Simulation summary

[r²SCAN] tetragonal PdRu [P4/nmm, tetragonal]: volume = 14.2 Å³/atom
[r²SCAN+rVV10] tetragonal Cd₆Te₅S [P4̄2₁m, tetragonal]: volume = 32.8 Å³/atom
[r²SCAN] orthorhombic ReY₃O₇ [C222₁, orthorhombic]: volume = 13.2 Å³/atom
[r²SCAN] tetragonal NbTaCs₂N₄ [I4̄, tetragonal]: volume = 21.2 Å³/atom
[HSE06] tetragonal Be₂SiC₂ [P4₂/nmc, tetragonal]: volume = 8.1 Å³/atom
[r²SCAN] orthorhombic GaPt₄Ce [Cmmm, orthorhombic]: volume = 18.1 Å³/atom
[r²SCAN] monoclinic ZrAu₂CaO₄ [P2/c, monoclinic]: volume = 15.5 Å³/atom
[r²SCAN] Zn3SiAs2S2 [P-4m2]: volume = 20.5 Å³/atom
[r²SCAN+rVV10] tetragonal Cs₉SbTe₃ [P4/mmm, tetragonal]: volume = 54.7 Å³/atom
[r²SCAN] trigonal Al₅GaO₉ [P3c1, trigonal]: volume = 8.7 Å³/atom
[r²SCAN] orthorhombic HgCuZr [Pnma, orthorhombic]: volume = 18.1 Å³/atom
[r²SCAN] orthorhombic CoY₂La [Pnma, orthorhombic]: volume = 27.4 Å³/atom